DFT results

rev-vdW-DF2 predicts that the band of the O-H stretch of weakly hydrogen-bonded OH bonded to Si (one mode per cell) at the reacting site after the step Hf-O-H* + SiMe3(NMe2) → Hf-O-SiMe3* + HNMe2 (earlier: HfCl4 binds at O-H and loses Cl as HCl, then H2O replaces the grafted group's Cl with OH, releasing HCl (three times)) on α-cristobalite SiO$_{2}$(101) with a single-silanol density of 4.9 nm⁻² (1.6 nm² cell) (remark: not checked against measurements; another conformer than in r2SCAN+rVV10; the product may have lower forms) has an infrared band strength per cell for out-of-plane polarisation of 14 km/mol.